First-principles data

At the DFT-r2SCAN level, Al3CoIr2 (C2/m) (+2.4% [010] uniaxial strain) shows a net magnetic moment μ of 0.1 μB/atom.